Calculated properties

ZnSe (110), 8.1 Å thick film
functional: PET-OMAD-S (machine-learned potential)
γ_surf: 0.4 J/m²
experimental value: surface energy 0.6 J/m² ((110) face, fracture energy, fracture experiments)

monoclinic In2Ga2PSbAs2 in C2
functional: HSE06
remark: doubtful: it includes the strain energy of another functional's geometry
ΔE_mix vs. C2 In2Ga2PAs3 and C2 In2Ga2PSb3: 7.691 meV atom⁻¹

w-BN in P63mc, (10-10) surface, 6.6 Å film
functional: PBE
mean nearest-neighbour (NN) spacing: 1.423 Å
film thickness (nucleus to nucleus): 8.201 Å
minimum interatomic distance: 1.423 Å

trigonal HfZrS3Se in P3m1, Cl atom occupying a S lattice site (Cl_S) (site 3 of 3), substituted fraction x = 1/12
functional: r2SCAN+D3(BJ)
remark: doubtful
total spin moment per cell: 0.122 Bohr magnetons
highest spin magnetic moment among all atomic sites: 0.021 Bohr magnetons

vacancy-ordered double perovskite Rb2SnBr6, neutral vacant Sn site (Va_Sn), calculated in a cell of 36 atoms
functional: PBE
remark: doubtful: the cell's symmetry or starting geometry may have kept it from a lower structure
total spin moment per cell: 4.002 Bohr magnetons
highest spin magnetic moment among all atomic sites: 0.433 Bohr magnetons

orthorhombic GaAlNP in Pmm2, neutral vacant Al site (Va_Al), calculated in a cell of 32 atoms
functional: PBEsol
maximum atomic displacement in the host lattice: 0.639 Å

Ga2NAs in P3m1
functional: PET-OMAD-S (machine-learned potential)
V/N: 17 Å^3/atom

rutile GeO2 in P42/mnm, (100) surface, 11.0 Å film
functional: PBE+D3(BJ)
electron affinity χ: 6.8 eV

PtTe in R-3m, neutral Te vacancy, 28-atom cell
functional: PBE
mean outward relaxation of the nearest neighbours around the defect: 0.020 Å
maximum atomic displacement in the host lattice: 0.272 Å

trigonal ZnSiN2 (11-20) in P3m1, 9.1 Å thick film
functional: PBE
remark: doubtful: it includes the strain energy of another functional's geometry
γ_surf: 0.9 J/m²

sinoite (Si2N2O)
functional: PBEsol+D3
calculated lowest direct bandgap: 5.306 eV

orthorhombic TaW2 in Fmmm
functional: LDA
V/N: 16 Å^3/atom

CoTi, (110)-oriented film, thickness: approx. 8 Å
functional: PBE
near-Fermi-level density of states (DOS, window half-width ≈ 0.2 eV): 0.840 states/eV per atom
spin polarization near E_F: 21.22 %
highest spin magnetic moment among all atomic sites: 0.640 Bohr magnetons

tetragonal Sr2TiSnO6 (100) in P4/mbm, 5.7 Å thick film
functional: r2SCAN
mean nearest-neighbour (NN) spacing: 2.018 Å
film thickness (nucleus to nucleus): 4.998 Å
minimum interatomic distance: 1.775 Å

InGa3Al2N6 in P3m1, neutral In-on-Ga antisite (site 2 of 3), 36-atom cell, from the pure elements
functional: TPSS
remark: doubtful: it includes the strain energy of another functional's geometry
formation energy: 1.7 eV

trigonal InAs in P3m1, O atom occupying an As lattice site (O_As), substituted fraction x = 1/18
functional: PBEsol
remark: doubtful
total spin moment per cell: 0.243 Bohr magnetons
highest spin magnetic moment among all atomic sites: 0.013 Bohr magnetons

trigonal TiSn2Se6 in P-3m1, Sb atom occupying a Sn lattice site (Sb_Sn), substituted fraction x = 1/8
functional: PBE+D3(BJ)
energy of substitution: 0.7 eV

In3Ga3Se2Te4 in Cm, sheet, 2 layers
functional: PBE+D3(BJ)
cleavage energy E_cl: 0.3 J/m²

rhombohedral ordered Hg0.5Zn0.5S in R3m
functional: r2SCAN
calculated E_gap: 0.8 eV

monoclinic HfSSe in C2/m, atomically thin sheet, number of layers: 1
functional: LDA
effective mass of electrons: 0.29 m_e

FeB-type TiSi in Pnma, Sb substituting for Si, 12.5% Sb
functional: PBEsol
near-Fermi-level density of states (DOS, window half-width ≈ 0.4 eV): 0.457 states/eV per atom

trigonal Co2PdNi3 in P3m1, Zn atom occupying a Ni lattice site (Zn_Ni) (site 1 of 3), 16.7% Zn doping, -3% biaxial strain in the (0001) plane
functional: PBEsol
near-Fermi-level density of states (DOS, window half-width ≈ 0.4 eV): 1.125 states/eV per atom
spin polarization near E_F: -59.36 %
total spin moment per cell: 9.734 Bohr magnetons
highest spin magnetic moment among all atomic sites: 1.723 Bohr magnetons

ZrTiO4 in C2/m, (100) surface, 18.2 Å film
functional: MACE-MPA-0 (machine-learned potential)
γ_surf: 0.9 J/m²

orthorhombic MgCdZn2O4 (010) in Amm2, 11.8 Å thick film
functional: LDA
work function φ: 5.8 eV

GaAs, (10-10)-oriented film, ca. 10 Å thick, outermost arsenic exchanged for antimony
functional: r2SCAN
electron affinity χ: 3.8 eV

2H-Au (0001), 12.2 Å thick film
functional: PET-MAD-S 1.6 (machine-learned potential)
γ_surf: 0.7 J/m²
experimental value: Au (Fm-3m): mean surface energy 1.4 J/m² (solid-vapor)

hexagonal-diamond Ge in P63/mmc, (0001) surface, 10.0 Å film, hydrogen-capped
functional: HSE06
IP: 4.7 eV

Ga2TeSe, neutral Ga vacancy (next to 1 Ga and 3 Te) in a sheet, 36-atom cell
functional: PBEsol
thickness between the outermost atoms: 4.949 Å
mean outward relaxation of the nearest neighbours around the defect: -0.117 Å
maximum atomic displacement in the host lattice: 0.473 Å

orthorhombic Cu2GeSe3 (100) in Imm2, 4.0 Å thick film
functional: PBE
electron affinity χ: 3.8 eV

tetragonal Bi2Pd in I4/mmm, atomically thin sheet, 4-layer stack
functional: LDA
work function φ: 4.0 eV

HfPdAl in F-43m, Ag substituting for Pd, 12.5% Ag
functional: PW91
remark: doubtful
near-Fermi-level density of states (DOS, window half-width ≈ 0.4 eV): 1.028 states/eV per atom

orthorhombic CaHg in Cmmm, neutral vacant Hg site (Va_Hg), in-plane strain: +1% biaxial, plane: (110), cell size: 32 atoms, μ_Hg at the Hg-rich limit
functional: r2SCAN
remark: doubtful
formation energy: 1.3 eV